Q: What does HSE03 give for the (11-20) surface of Cs2PtF6 (space group P-3m1) (12.4 Å film)?
A: The computed band gap is 4.2 eV.

Q: What does HSE06 give for a neutral Sn vacancy in In6GaSn2 (space group C2/m) (27-atom cell)?
A: The near-Fermi-level density of states (DOS, window half-width ≈ 0.4 eV) is 0.429 states/eV per atom.

Q: What does r2SCAN give for Va_Pd (q = 0) (site 3 of 4) in orthorhombic Bi1 Pd3 (space group Pmma, #51) (32-atom simulation cell)?
A: The near-Fermi-level density of states (DOS, window half-width ≈ 0.4 eV) is 0.500 states/eV per atom.

Task: estimate the HISS result for hexagonal Al2 Ni1 Pt1 Ti2(112̄0) (space group P6̄m2, #187) (slab thickness = 4.3 Å).
Answer: work function φ 4.6 eV

Task: estimate the HISS result for tetragonal Np1 S2(001) (space group P4/nmm, #129) (slab thickness = 14.9 Å).
Answer: magnetization M 1.3 μB/atom

Q: What does r2SCAN-L give for Sn_Ga in tetragonal Cu2 Ga1 Hf2 (space group P4/mbm, #127) (on 1 of 6 sublattice sites) (remark: doubtful: it includes the strain energy of another functional's geometry)?
A: The substitution energy E_sub is 0.0 eV.

Task: estimate the PET-OMAD-S (machine-learned potential) result for As_Sb (site 2 of 3) in orthorhombic Ba2 Pd1 Rh3 Sb4 (space group C222, #21) (on 1 of 12 sublattice sites).
Answer: substitution energy E_sub 0.0 eV

Q: What does PBEsol give for Mo_Nb in trigonal Nb1 S1 (space group P3m1, #156) (on 1 of 18 sublattice sites)?
A: The near-Fermi-level density of states (DOS, window half-width ≈ 0.4 eV) is 0.581 states/eV per atom.

Q: What does r2SCAN give for monoclinic Mg2 Se3 Te1 Zn2 (space group Cm, #8)?
A: The electron effective mass m* is 0.18 m_0.

Task: estimate the PBEsol result for orthorhombic Ag3 Nb1 Ni6 Ti5 (space group Cmmm, #65) (intermediate pair).
Answer: near-Fermi-level density of states (DOS, window half-width ≈ 0.4 eV) 0.857 states/eV per atom and pair interaction energy (negative = attractive) -0.040 eV

Q: What does r2SCAN give for orthorhombic Cu2 Lu2 Pb1 Se6 Sr1 (space group Amm2, #38) (remark: doubtful)?
A: The direction-averaged hole mass m_h (harmonic mean) is 1.264 m_0.

Task: estimate the PET-MAD-S 1.6 (machine-learned potential) result for Si_Ga in tetragonal Ga2 La1 Pd1 Rh1 (space group I4̄m2, #119) (on 1 of 10 sublattice sites) (remark: doubtful: it relaxed to a cell whose proportions differ from the given one's by over 8%).
Answer: substitution energy E_sub -0.4 eV